{"compound": "Ti2CSi MAX phase", "system": "neutral C self-interstitial, supercell size: 32 atoms", "method": "optB88-vdW", "DOS within ~0.4 eV of E_F [states/eV per atom]": 0.366}
{"compound": "Pt5B2", "space_group": "P-1", "method": "HISS", "DOS within ~0.4 eV of E_F [states/eV per atom]": 0.279}
{"compound": "Ag5Zr", "space_group": "C2/m, No. 12", "method": "DFT-PBEsol", "DOS within ~0.4 eV of E_F [states/eV per atom]": 0.440}
{"compound": "Zn4ScLa", "space_group": "F-43m, No. 216", "system": "neutral Zn-on-Sc antisite defect, supercell size: 24 atoms", "method": "hybrid DFT (HSE06)", "DOS within ~0.4 eV of E_F [states/eV per atom]": 0.488}
{"compound": "ZnCu6Pt", "space_group": "P4/mmm, No. 123", "system": "Sn at the Zn position, 1 out of 4", "method": "DFT-PBEsol", "DOS within ~0.4 eV of E_F [states/eV per atom]": 0.299}
{"compound": "SrMg2Rh2", "space_group": "I4/mmm", "method": "DFT (LDA)", "DOS within ~0.4 eV of E_F [states/eV per atom]": 0.582}
{"compound": "Ge2BiInTe5", "space_group": "P3m1", "system": "neutral Te vacancy (site 4 of 5), 36-atom cell", "method": "rMGGAC", "DOS within ~0.4 eV of E_F [states/eV per atom]": 0.228}
{"compound": "NbC2", "space_group": "P63/mmc", "method": "DFT (LDA)", "DOS within ~0.4 eV of E_F [states/eV per atom]": 0.380}
{"compound": "MgHfZrZn", "space_group": "P4mm", "method": "optB88-vdW", "DOS within ~0.4 eV of E_F [states/eV per atom]": 0.715}
{"compound": "Ti6C5", "space_group": "C2/m, No. 12", "method": "vdW-DF3-opt1", "DOS within ~0.4 eV of E_F [states/eV per atom]": 0.317}
{"compound": "molybdenum mononitride", "space_group": "P3m1, No. 156", "system": "Ga at the Mo position, 1 out of 18", "method": "r2SCAN+SOC", "DOS within ~0.4 eV of E_F [states/eV per atom]": 0.525}
{"compound": "rutile WO2", "space_group": "P42/mnm", "system": "S substituting for O, 12.5% S", "method": "r2SCAN+SOC", "remark": "doubtful: the cells may differ in a second way, such as a distortion that only some of them made, so their differences needn't come from the stated change", "DOS within ~0.4 eV of E_F [states/eV per atom]": 0.296}